Simulation summary

w-AlN, substitutional B on the Al site paired with substitutional Li on the Al site, charge -1, spin 1/2, about C1 symmetry, nucleus: N with 4 Al at 1.88 to 1.90 Å, 2.93 Å from the atom with the most spin
functional: PBEsol on HSE06 geometries
isotropic ¹⁴N hyperfine coupling a: 1.24 MHz
axial ¹⁴N hyperfine coupling b (A∥ = a + 2b): 1.59 MHz
quadrupole coupling eQVzz/h of ¹⁴N: -0.09 MHz
net spin on the atom (in its Voronoi cell): 0.028 electrons

hexagonal BN, N antisite on the B site, at the measured lattice, charge +1, spin 1/2, about D3h symmetry, nucleus: N with 1 N at 1.38 Å and 2 B at 1.48 Å, 1.38 Å from the atom with the most spin, mean of 3 alike
functional: HSE06 hybrid DFT
isotropic ¹⁴N hyperfine coupling a: 1.43 MHz
axial ¹⁴N hyperfine coupling b (A∥ = a + 2b): 6.89 MHz
quadrupole coupling eQVzz/h of ¹⁴N: 5.52 MHz
field-gradient asymmetry η: 0.25
net spin on the atom (in its Voronoi cell): 0.110 electrons
net s spin on the atom (in its PAW sphere): 0.002 electrons